GeSe₂ (P6₃/mmc, hexagonal) | PET-MAD-S 1.6 (machine-learned potential) (remark: doubtful: it includes the strain energy of another functional's geometry) | ΔE (vs. P41212 phase) 366.5 meV/atom
TeSe2 (P-3m1) | DFT-LDA (remark: doubtful: it includes the strain energy of another functional's geometry) | ΔE (vs. P41212 phase) -172.0 meV/atom
SiO2 (Fd-3m) | r²SCAN | ΔE (vs. P41212 phase) 13.69 meV/atom